Calculated properties

We ran r2SCAN on the (112) NiSc₂As surface in Pmc2₁ (spin polarisation off) and found that its surface energy σ is 1.37 J/m².
We ran PBEsol on the (001) W₃TaB₄ surface in Pm and found that its surface energy σ is 3.17 J/m².
We ran r2SCAN on the (0001) Rh₂Zr₄B₁₁ surface in R3̄m and found that its surface energy σ is 2.15 J/m².
When the (112̄3) Ti₃Zn₄Ge₃O₁₆ surface in R32 is calculated with r2SCAN, the surface energy σ is 1.18 J/m².
We ran r2SCAN on the (011) Ca₄Ga₆O₁₄ surface in Fmm2 and found that its surface energy σ is 1.14 J/m².
When the (100) IrNiP₆ surface in C2/m is calculated with r2SCAN, the surface energy σ is 1.05 J/m².
When the (151) Hf₃Sc₂B₂C₄ surface in Cmcm is calculated with r2SCAN, the surface energy σ is 2.06 J/m².
We ran r2SCAN on the (110) AlLaBaO₄ surface in P2₁2₁2₁ and found that its surface energy σ is 1.17 J/m².
We ran r²SCAN+rVV10 on the (021) surface of Ba4Zn5As4O3 in C2221 and found that its surface energy σ is 0.83 J/m².
When the (0001) Hg₂Ta₃Sc₂C₄ surface in P3̄m1 is calculated with r2SCAN, the surface energy σ is 0.80 J/m².
We ran r²SCAN+rVV10 on the (100) Ca₄As₂O surface in I4̄2d and found that its surface energy σ is 0.75 J/m².
We ran r2SCAN on the (0001) surface of LiBa2Ag16 in R3m and found that its surface energy σ is 0.78 J/m².
When the (011̄) Al₄CuNa₃O₈ surface in P1 is calculated with r2SCAN, the surface energy σ is 1.30 J/m².
When the (0001) Au₂Ta₃C₂ surface in P3̄m1 is calculated with r2SCAN, the surface energy σ is 1.06 J/m².
We ran r2SCAN on the (001) surface of SrTaO3 in I4/mcm and found that its surface energy σ is 1.21 J/m².
When the (103̄) Ga₃Y₁₄NaS₁₂ surface in Cm is calculated with r2SCAN, the surface energy σ is 0.74 J/m².
We ran r2SCAN on the (011̄3) Sc₂CsSbTe₂ surface in P3̄m1 and found that its surface energy σ is 0.34 J/m².
When the (202̄1) AlMo₂C MAX phase surface in P6₃/mmc is calculated with r2SCAN, the surface energy σ is 2.08 J/m².
We ran r2SCAN on the (210) BeCd₂MgS₄ surface in Pmn2₁ and found that its surface energy σ is 0.48 J/m².
When a (100)-oriented surface of NiAl₃ (nickel trialuminide) in C2/m (spin polarisation off) is calculated with r2SCAN, the surface energy σ is 1.19 J/m².
We ran r²SCAN+rVV10 on a (0001)-oriented surface of TeS₂ (tellurium disulfide) in P3̄m1 and found that its surface energy σ is 0.16 J/m².
We ran r2SCAN on a (010)-oriented surface of MgWO₄ (magnesium tungstate) in C2/m and found that its surface energy σ is 0.43 J/m².
When the (106) Be₂ZnCd₃S₆ surface in I4̄2d is calculated with r²SCAN+rVV10, the surface energy σ is 0.65 J/m².
When the (331̄) Zn₂CdSe₃ surface in Cc is calculated with r²SCAN+rVV10, the surface energy σ is 0.52 J/m².
We ran r²SCAN+rVV10 on the (0001) surface of Ac3Ge2C12 in P-3m1 and found that its surface energy σ is 0.24 J/m².
When a (101)-oriented surface of SiS₂ (silicon disulfide) in I4₁/acd is calculated with r2SCAN, the surface energy σ is 0.50 J/m².
When the (100) Al₂CuLi surface in Fm3̄m is calculated with r2SCAN, the surface energy σ is 0.84 J/m².
When a (211)-oriented surface of mariinskite (beryllium chromite) is calculated with r2SCAN (remark: may be polar), the surface energy σ is 2.02 J/m².
We ran r²SCAN+rVV10 on the (130) Pb₂SrS₃ surface in Immm and found that its surface energy σ is 0.44 J/m².
When the (001) surface of Sc2Zr7N10 in Cmcm is calculated with r2SCAN, the surface energy σ is 1.52 J/m².
When the (011̄2) Al₃Ca surface in R3̄m is calculated with r2SCAN, the surface energy σ is 0.85 J/m².
When the (01-15) surface of CsSc2ZrAsTe3 in R3m is calculated with r2SCAN, the surface energy σ is 0.44 J/m².